Crystal & Case & Functional & Remark & Change in transition-state energy from the clean surface, with both energies relative to the gas [eV] \\
\hline
transfer of one hydrogen atom from HCOOH* to the surface, leaving COOH*, on Ru(0001) initially covered with 1.9 EtCp groups/nm² & simulation cell of 1.59 nm² in the surface plane & RPBE//rev-vdW-DF2 & the clean surface's cell may differ in width & 0.56 \\
the reaction MoCl4* → MoCl3* + Cl* on Mo(110) precovered with 8.0 Cl per nm² & 1.12 nm² cell & rev-vdW-DF2 & this method missed its lab check on clean surfaces' barriers; the barrier may be far too high, as the path may not begin at the reactant's lowest pose & 5.26 \\